{"formula": "Sn(100)/LiGaO2(010) (β-NaFeO2 structure)", "xc": "r2SCAN+rVV10", "remark": "this method failed a lab check: a work of adhesion's change between two substrates", "separation work [J/m^2]": 0.89, "work of adhesion (capped at twice the metal surface energy) [J/m^2]": 0.89, "contact angle (CA) [degrees]": 60}
{"formula": "cubic Si(100)/monoclinic As2Te3(001) stack", "xc": "r2SCAN+rVV10", "ideal work of separation (W_sep) [J/m^2]": 1.46, "shortest nearest-neighbour distance across the interface [Å]": 2.37, "interfacial dipole [eV]": 0.20}
{"formula": "orthorhombic Pd3B(110)/trigonal Ni2In3(01-11) stack", "xc": "r2SCAN+rVV10", "ideal work of separation (W_sep) [J/m^2]": 2.84, "shortest nearest-neighbour distance across the interface [Å]": 1.93, "work function of Pd3B minus that of Ni2In3 [eV]": 0.45}
{"formula": "Fm-3m CaO(100) on I4/mmm OsAl2(001)", "xc": "r2SCAN+rVV10", "ideal work of separation (W_sep) [J/m^2]": 0.87, "shortest nearest-neighbour distance across the interface [Å]": 1.97, "interfacial dipole [eV]": -2.98}